Meep, on r2SCAN gives tetragonal BaMgGe [P4/nmm] an extinction ratio of the wire grid at 193 nm of 6.8 dB and a WGP transmittance at 193 nm of 25 %.

Meep, on r2SCAN predicts that CaBi2O4 [P-1] (gap: own, wavelength: 193, period: 100, width: 30, height: 150) has an extinction ratio of the wire grid at 193 nm of 31.9 dB and a WGP transmittance at 193 nm of 28 %.

Meep, on r2SCAN with the gap of VASP's r2SCAN+rVV10 gives In4GaN5 [P21] (gap: own, wavelength: 193, period: 100, width: 30, height: 150) an extinction ratio of the wire grid at 193 nm of 34.7 dB and a WGP transmittance at 193 nm of 29 %.

Meep, on r2SCAN with the gap of HSE06 gives GeClF [Pnma] an extinction ratio of the wire grid at 193 nm of 33.9 dB and a WGP transmittance at 193 nm of 29 %.